Li4 N2 Ni1 (Cm, no. 8) by r²SCAN → largest atomic magnetic moment 1.11 μ_B, μ<sub>0M</sub> 0.29 T, energy by which FM order is favored over the best competing order 4 meV per magnetic atom
ordered Rb<sub>0.5</sub>Li<sub>0.5</sub>LuS<sub>2</sub> (R-3m, no. 166) by DD-r2SCANH with spin-orbit coupling → DD-r²SCANH direct–fundamental gap difference E<sub>g</sub>,dir − E<sub>g</sub> 0.99 eV
Rh2 Zr1 (Fd-3m, no. 227) by r²SCAN → heat of formation -0.64 eV atom⁻¹
C1 I2 La2 (P-3m1, no. 164) by r2SCAN+rVV10 → heat of formation -1.10 eV atom⁻¹